DFT results

compound, space group, system, theory, COOH adsorption energy (BEEF-vdW) [eV]
orthorhombic Ag2InTe3 (101) surface, Imm2, slab: large, "BEEF-vdW, on RPBE's structures", 0.03